Calculated properties

DFT (r2SCAN) gives ScPdAg2 (Pmmn) a reflectance (450 nm) of 47 %, a reflectance (550 nm) of 44 %, a reflectance (633 nm) of 45 % and a reflectance (650 nm) of 44 %.
r2SCAN+rVV10 gives La<sub>2</sub>MgAlSe<sub>5</sub> (Cmc2<sub>1</sub>, No. 36) an energy of formation of -1.77 eV per atom.
DFT (r2SCAN) predicts that LiMgRhO<sub>4</sub> (Imma, No. 74) has a mean Bader basin volume (Li) of 3.3 Å³, a mean Bader basin volume (Mg) of 4.5 Å³, a mean Bader basin volume (Rh) of 10.3 Å³ and a mean Bader basin volume (O) of 14.3 Å³.
DFT (r2SCAN) predicts that KRhO<sub>2</sub> (P6<sub>3</sub>/mmc, No. 194) has an energy above hull of 0.0 meV/atom, a cohesive energy of 4.27 eV/atom and a density of 5.75 g/cm³.
DFT (r2SCAN) gives BaAu<sub>2</sub>GaSn (P4/nmm, No. 129) a theoretical band gap with spin-orbit coupling of 0.00 eV.
DFT (r2SCAN) gives Pd<sub>4</sub>Pt<sub>4</sub>Zn (I4/mmm, No. 139) (remark: metallic, and in good metals electrons carry most of the heat) a bulk over shear modulus of 3.43, a longitudinal sound speed of 4.36 km/s, a transverse sound speed of 2.00 km/s, a mean sound speed of 2.25 km/s, a Debye temperature of 273 K and a minimum lattice thermal conductivity of 0.77 W/(m K).
r2SCAN+U+rVV10 predicts that Cs2VIBr5 (I4mm) has an energy above hull of 69 meV/atom, a density of 4.52 g/cm³ and a formation energy with spin-orbit coupling of -1.373 eV/atom.
r2SCAN+rVV10 gives Y<sub>2</sub>NiTe (R3m, No. 160) a plasma frequency of 2.29 eV, a rms Fermi velocity of 4.04 ×10⁵ m/s, a resistivity times mean free path of 39.6 ×10⁻¹⁶ Ω m², a lowest plasma frequency of 2.16 eV, a highest plasma frequency of 2.35 eV and a resistivity times mean free path along best axis of 36.2 ×10⁻¹⁶ Ω m².
DFT (r2SCAN) gives LaCoIn<sub>4</sub> (Pmma, No. 51) a states at the Fermi level per eV per atom of its element (La 5d) of 0.40, a states at the Fermi level per eV per atom of its element (La 4f) of 0.084, a states at the Fermi level per eV per atom of its element (Co 3d) of 0.55, a states at the Fermi level per eV per atom of its element (In 5s) of 0.058 and a states at the Fermi level per eV per atom of its element (In 5p) of 0.10.
r2SCAN+rVV10 gives La<sub>6</sub>Sn<sub>2</sub>TeSe<sub>3</sub> (C2/m, No. 12) a plasma frequency of 2.86 eV, a rms Fermi velocity of 5.13 ×10⁵ m/s, a resistivity times mean free path of 31.9 ×10⁻¹⁶ Ω m², a lowest plasma frequency of 2.79 eV, a highest plasma frequency of 2.98 eV and a resistivity times mean free path along best axis of 30.7 ×10⁻¹⁶ Ω m².
DFT (r2SCAN) gives KBrO4 (Pnma) an energy above hull of 260 meV/atom, a cohesive energy of 2.68 eV/atom and a density of 3.09 g/cm³.
DFT (r2SCAN) gives Ir<sub>2</sub>PdZn<sub>8</sub> (Cmmm, No. 65) a states at the Fermi level of 0.38 per eV per atom.